Calculated properties

* slab model of the tetragonal ZrO$_2$ (112) surface (P42/nmc, free-standing, 8 cation layers), indexed on a 3.6 × 3.6 × 5.2 Å cell, with 5 H2O taken up on each face per 37 Å² cell: r2SCAN+rVV10 (remark: not checked against measurements; it may have no barrier to the lower form; only metastable) energy relative to the bulk monoclinic (P21/c) phase and free H2O at 0 K -181.4 meV per cation, energy above the lowest structure found for this film 55 meV per cation
* isolated slab with 8 metal-atom layers built from bulk P21/c Hf$_{0.5}$Zr$_{0.5}$O$_2$ in the (-101) orientation, Hf and Zr in alternate planes, with 3 H2O taken up on each face per 35 Å² cell: r2SCAN on r2SCAN+rVV10 geometries (remark: not checked against measurements) energy relative to the bulk monoclinic (P21/c) phase and free H2O at 0 K -86.4 meV per cation